Compound	Space group	Theory	Volume [Å³ per atom]
ScRhGaAl4	P4/mmm	PET-OMat-S (machine-learned potential)	17.1
L21 TaCo2Al	-	r2SCAN meta-GGA	13.0
Cd3HgS2Te2	R3m	r²SCAN+rVV10	29.7
CsRbMgFeH6	P3m1	HSE06 hybrid DFT	15.8